DFT results

formula  space group  system  functional  remark  result
tetragonal PbTiO3  -  bismuth atom occupying a lead lattice site (BiPb), 1 of 6 replaced  GGA-PBEsol  -  cell parameter a 3.898 angstrom; unit cell dimension c 4.120 angstrom; mean dopant-site bond length (CN = 8) 2.540 angstrom; change in average atomic volume -0.586 %
Pb2SSe  Pmn2_1, orthorhombic  -  GGA-PBEsol  without LO-TO splitting  maximum zone-center phonon frequency (no LO-TO splitting) 179 cm^-1